{"compound": "ordered W0.5Mo0.5Se2", "space_group": "Pmma", "system": "under biaxial strain of +0.5% in the (001) plane", "method": "PBE+D3(BJ)", "remark": "doubtful", "static permittivity": 13.9}
{"compound": "tetragonal zirconium oxysulfide", "system": "(001) in-plane biaxial strain of +1.5%, no out-of-plane cell relaxation", "method": "GGA-PBE", "remark": "doubtful", "static permittivity": 25.6}